Simulation summary

- SrIrO3 (Cmcm): r²SCAN unsigned on-site spin magnetic moment (Ir, w/ SOC) 0.31 μ_B